formula, system, method, remark, result
rutile (titanium dioxide), "v_{Ti}-F_{O}, charge -3, atom: Ti with 5 O at 1.78 to 2.10 Å and 1 F at 1.95 Å, 1.9 Å from the defect", r2SCAN, -, Ti Bader charge q (ground state) 2.33 e; Δq_Bader(Ti) relative to the pristine bulk -0.01 e
clean C54-TiSi2(001), "surface Ti atom (bonded to 8 Si, and to Si of the adsorbate; level with the adsorbate-free surface's top heavy atom; one of 2 alike) beside reacted SiI4 (split into Si (on Si and Ti) and 4 × I (on Ti)), surface concentration Γ = 0.64 nm⁻²", r²SCAN on r²SCAN+rVV10 geometries, "the thin slab distorts; the surface is metastable, as it has a lower form; other products may be lower", ground-state q_Bader(Ti) 1.27 e; atoms-in-molecules (AIM) charge on Ti with the core vacancy present and its charge counted 0.87 e
"interstitial Ti atom in amorphous hydrogenated silicon nitride, a-SiN:H, containing 20 at.% H", "charge state +1, averaged over cells", r2SCAN, the glass is a bond-switching model, Bader charge of titanium (Ti) at the beginning of the diffusion hop 1.80 e; total spin magnetic moment at the initial NEB endpoint 1 Bohr magnetons; first-neighbor distance of Ti at the starting point of the migration path 1.93 Å; distortion energy of the amorphous matrix in the initial state of migration 5.21 eV
bare m-HfO2(-111) surface, "Ti atom (in C9H21O3Ti; bonded to 3 O, and to 2 O of the surface) of the adsorbed product of the step Ti(OiPr)4 → Ti(OiPr)3* + OiPr*, surface concentration Γ = 0.76 nm⁻²", r²SCAN on r²SCAN+rVV10 geometries, "the product may have lower forms; less sure, as electrons probably drifted into a level that the hole pulls down", "atoms-in-molecules (AIM) charge on Ti with the core vacancy present and its charge counted 2.02 e; screening electrons gained by the adsorbate with the core hole (Bader count, which overstates charge transfer) 0.50"
4H-silicon carbide, "Ti_{Si}-Ga_{Si}, 4H polytype, charge -1, on the Si site with 4 C at 1.89 to 1.90 Å and the Si site with 4 C at 1.88 to 1.89 Å, atom: Ti with 4 C at 1.97 to 2.02 Å, part of the defect", r2SCAN, -, Ti Bader charge q (ground state) 1.78 e